| Crystal | Symmetry | System | Method | Result |
|---|---|---|---|---|
| Y₄InN₅ | No. 87 | - | r2SCAN | mass density 6.27 g cm⁻³; cohesive energy per atom 5.82 eV per atom |
| Ta₃Fe₃BiSb₂ | No. 156 | (11-20) surface, spin-restricted | r2SCAN | surface energy σ 2.10 J m⁻² |
| TlAgZn2O4 | R-3m | - | HSE06 | theoretical energy gap 1.31 eV |
| TaCo₆Ni | No. 123 | (112) surface | r2SCAN | work function 4.92 eV |
| MnCoAl | No. 99 | (110) surface | r2SCAN | surface energy σ 2.00 J m⁻² |
| Cu2RuO3 | Pnna | - | r2SCAN | formation enthalpy -0.72 eV per atom |
| LaIr₂O₆ | No. 162 | - | r2SCAN | largest atomic magnetic moment 0.63 μ_B; saturation magnetization 0.00 T; energy by which FM order is favored over the best competing order -7 meV per magnetic atom |
| aluminium monoxycarbide | No. 122 | - | diffusion Monte Carlo on cohesion (with LDA's fixed nodes) | atomisation energy per atom calculated with diffusion QMC 5.77 eV per atom |
| Ru₂WGa | No. 225 | - | PBEsol | volume 14.0 Å^3/atom |
| CsRe2N5 | P321 | - | HSEsol | volume 19.1 Å^3/atom |
| VSiO₃ | No. 148 | (0001) surface | r2SCAN | surface energy σ 1.42 J m⁻² |
| AgNOF₄ | No. 14 | - | HSE06 | theoretical min. direct gap 4.01 eV; mass density 3.34 g cm⁻³; ΔE vs. competing phases -28 meV/atom |